According to RPBE, Sb transport along the Σ11 (113)/[1-10] symmetric tilt grain boundary in face-centred cubic Rh (remark: the same calculation in r2SCAN missed its lab check) has an E_seg relative to the most stable bulk Rh site (negative = bound) of -0.30 eV.